Calculated properties

With EAM (force field), we obtain for Fe2Pd5Ni in I4/mmm an atomic volume of 13.7 Å3/atom.
Calculations on a neutral Ti monovacancy (6-fold site) in AuTi6As2 in P31m (27-atom supercell, referenced to the pure elements) with r2SCAN+SOC (remark: doubtful: it includes the strain energy of another functional's geometry) yield an E_form of 1.67 eV.
Calculations on the (110) surface plane of Al5CuRh4 in P4/mmm (8.4 Å thick) with optB88-vdW yield a calculated band gap of 0.00 eV.
Calculations on neutral Mo on the Rh site (next to 4 Mo and 8 Rh) in Rh2Mo in Cmcm (36 atoms/cell) with HSE12 yield a density of electronic states g(E) within roughly 0.4 eV on either side of the Fermi level of 0.515 states/eV per atom.